{"compound": "AgGeSbSe3", "space_group": "P21/c, monoclinic", "method": "DFT-r2SCAN", "shear modulus [GPa]": 10, "Young's modulus [GPa]": 25}
{"compound": "LiNi3AlO8", "space_group": "R-3m", "method": "r2SCAN+U", "shear modulus [GPa]": 89, "Young's modulus [GPa]": 218}
{"compound": "CaF2SiTi", "space_group": "P3m1, trigonal", "method": "DFT-r2SCAN", "shear modulus [GPa]": 35, "Young's modulus [GPa]": 91}
{"compound": "Cu3Ge4O12Sr", "space_group": "Im-3, cubic", "method": "r2SCAN+U", "shear modulus [GPa]": 138, "Young's modulus [GPa]": 346}
{"compound": "AlReSi", "space_group": "Fdd2, orthorhombic", "method": "DFT-r2SCAN", "shear modulus [GPa]": 143, "Young's modulus [GPa]": 356}
{"compound": "AsMgPSn", "space_group": "Pna21, orthorhombic", "method": "DFT-r2SCAN", "shear modulus [GPa]": 27, "Young's modulus [GPa]": 69}
{"compound": "Ag2Al4Ga3Se12Tl", "space_group": "P21, monoclinic", "method": "DFT-r2SCAN", "shear modulus [GPa]": 18, "Young's modulus [GPa]": 44}
{"compound": "Hf4CN3", "space_group": "R-3m", "method": "DFT-r2SCAN", "shear modulus [GPa]": 179, "Young's modulus [GPa]": 440}
{"compound": "HgBe4I10", "space_group": "I-4", "method": "DFT-r2SCAN", "shear modulus [GPa]": 3, "Young's modulus [GPa]": 6}
{"compound": "As2Ge3HgSi4", "space_group": "P-3m1, trigonal", "method": "r2SCAN+rVV10", "shear modulus [GPa]": 25, "Young's modulus [GPa]": 64}
{"compound": "AlGe4In7Li4Sb4", "space_group": "P3m1, trigonal", "method": "r2SCAN+rVV10", "shear modulus [GPa]": 28, "Young's modulus [GPa]": 70}
{"compound": "CsIn3S5", "space_group": "P21/c", "method": "r2SCAN+rVV10", "shear modulus [GPa]": 10, "Young's modulus [GPa]": 26}
{"compound": "LiN4Ti4", "space_group": "I4/m, tetragonal", "method": "DFT-PBEsol", "shear modulus [GPa]": 133, "Young's modulus [GPa]": 323}
{"compound": "O6Te2Th", "space_group": "P21/c, monoclinic", "method": "r2SCAN+rVV10", "shear modulus [GPa]": 29, "Young's modulus [GPa]": 73}
{"compound": "CdMg3Po4", "space_group": "Pmn21, orthorhombic", "method": "r2SCAN+rVV10", "shear modulus [GPa]": 10, "Young's modulus [GPa]": 28}
{"compound": "K12O6Ta", "space_group": "R-3, rhombohedral", "method": "DFT-r2SCAN", "shear modulus [GPa]": 2, "Young's modulus [GPa]": 6}